| Formula | Space group | Method | Result |
|---|---|---|---|
| Tl3Pm2YSe6 | C2/m, No. 12 | r²SCAN+rVV10 | electron effective mass m* 0.76 m_0 |
| LiPuAs2 | Pm | r2SCAN | DOS at the Fermi level 0.13 per eV per atom |
| AlVAsO6 | P42nm, No. 102 | r²SCAN+U | ratio of bulk to shear moduli (K/G) 1.62; longitudinal acoustic velocity 9.58 km s⁻¹; shear-wave speed c_s 5.58 km s⁻¹; Debye velocity 6.19 km s⁻¹; θ_D 879 K; minimum lattice thermal conductivity κ_min 2.6 W/(m·K) |
| Sc2CrB6 | Pbam, No. 55 | r2SCAN | Sc 3d partial density of states at the Fermi level per eV per Sc atom 0.32; Cr 3d partial density of states at the Fermi level per eV per Cr atom 0.66; B 2p partial density of states at the Fermi level per eV per B atom 0.065 |
| Ca2SnSe4 | Pbam, No. 55 | r²SCAN+rVV10 shifted to the HSE06 gap | refractive index n (λ → ∞) 2.78; electronic part of the relative permittivity (ε_el) 7.74; refractive index at a wavelength of 589 nm 3.15; birefringence Δn at long wavelengths 0.197; refractive-index anisotropy at 589 nm 0.192; direct absorption edge (α = 1 μm⁻¹) 1.32 eV |
| TlInGaBr3 | P21/m | r²SCAN+rVV10 | formation energy from the elements -0.72 eV/atom |
| NiPt3Cu2 | P4/mmm, No. 123 | r2SCAN | formation energy from the elements -0.15 eV/atom |
| CsPbSbBr6 | P312, No. 149 | r²SCAN+rVV10 | electron effective mass m* 0.94 m_0 |